Calculated properties

- Mg$_{3}$PdCo$_{8}$ (P$\bar{4}$m2, no. 115): EAM (force field) bulk modulus 143 GPa
- MgCdSn$_{2}$As$_{4}$ (I$\bar{4}$, no. 82): PET-OMat-S+D3(BJ) (machine-learned potential) bulk modulus 51 GPa
- PbTiO$_{2}$S (P4/mmm, no. 123): DFT-PBE bulk modulus 117 GPa
- Ce$_{3}$ZrO$_{8}$ (C2/m, no. 12): DFT-PBEsol bulk modulus 205 GPa
- YGaN2 (Cm): MACE-MPA-0 (machine-learned potential) bulk modulus 104 GPa
- SrAl$_{2}$ZrO$_{6}$ (P4/mmm, no. 123): MACE-MPA-0 (machine-learned potential) bulk modulus 182 GPa
- InAlO3 (Pm-3m): MACE-MPA-0 (machine-learned potential) bulk modulus 146 GPa
- FeMo2 (P-3m1), P-3m1 order with 67% unlike pairs: EAM (force field) bulk modulus 201 GPa